DFT results

Crystal & Space group & Case & Method & Remark & Result & experiment \\
\hline
OsRb$_2$F$_2$Br$_4$ & #12 & - & CAM-B3LYP & - & calculated max. energy gap near E$_F$ 5.342 eV; calculated ε(lowest unoccupied) − ε(highest occupied) 5.342 eV; largest local magnetic moment (spin contribution) 1.714 Bohr magnetons & - \\
thiospinel MnSc$_2$S$_4$ & - & neutral vacant sulfur site (VS), supercell of 28 atoms & B1WC & not the ground state; doubtful: the moment doesn't fit the electron count, so bands are partly filled on this k-mesh & calculated max. energy gap near E$_F$ 1.487 eV; calculated ε(lowest unoccupied) − ε(highest occupied) 0.000 eV; total spin magnetic moment of the cell 18.5 Bohr magnetons; largest local magnetic moment (spin contribution) 4.398 Bohr magnetons & - \\
cubic SnBaO$_3$ & - & sulfur substituting for oxygen (SO), 4.17% S-doped & DFT-HSE06 & - & calculated max. energy gap near E$_F$ 1.803 eV; calculated ε(lowest unoccupied) − ε(highest occupied) 1.803 eV & undoped SnBaO3 (perovskite, Pm-3m): band gap 3.1 eV \\
Zn$_6$HgS$_5$Se$_2$ & #160 & - & DFT-r2SCAN & - & calculated max. energy gap near E$_F$ 0.718 eV; calculated ε(lowest unoccupied) − ε(highest occupied) 0.718 eV & - \\
LaNi2O4 & C2/c & Y substituting for La, 1 in 4 & DFT-HSE06 & - & calculated max. energy gap near E$_F$ 1.106 eV; calculated ε(lowest unoccupied) − ε(highest occupied) 1.106 eV; total spin magnetic moment of the cell 4 Bohr magnetons; largest local magnetic moment (spin contribution) 0.656 Bohr magnetons & - \\
VZrO$_4$ & #13 & neutral interstitial hydrogen (H$_{i}$), supercell of 24 atoms & DFT-HSE06 & doubtful & calculated max. energy gap near E$_F$ 1.752 eV & - \\
SnS$_2$ & #141 & - & AM05 & - & calculated max. energy gap near E$_F$ 1.083 eV; calculated ε(lowest unoccupied) − ε(highest occupied) 1.083 eV & SnS2 (P-3m1): band gap 2.28 eV (single crystal, 300 K, indirect, XPS and IPES) \\
Au$_2$BaO$_2$ & #141 & neutral interstitial hydrogen (H$_{i}$), supercell of 30 atoms & TASK & doubtful & calculated max. energy gap near E$_F$ 0.810 eV & - \\
alpha-CaB$_2$H$_8$ & #70 & - & rSCAN & - & calculated max. energy gap near E$_F$ 5.382 eV; calculated ε(lowest unoccupied) − ε(highest occupied) 5.382 eV & - \\
H6AlO4I & C2/c & Se substituting for I, 1 in 4 & DD-r2SCANH & doubtful & calculated max. energy gap near E$_F$ 3.973 eV & - \\
TlRbI$_2$ & #166 & - & DFT-HSE06 & - & calculated max. energy gap near E$_F$ 3.889 eV; calculated ε(lowest unoccupied) − ε(highest occupied) 3.889 eV & - \\
VMgO$_2$ & #141 & molybdenum substituting for vanadium (Mo$_{V}$), substituted fraction x = 1/8 & DFT-HSE06 & - & calculated max. energy gap near E$_F$ 1.572 eV; calculated ε(lowest unoccupied) − ε(highest occupied) 1.572 eV; total spin magnetic moment of the cell 1 Bohr magnetons; largest local magnetic moment (spin contribution) 2.362 Bohr magnetons & - \\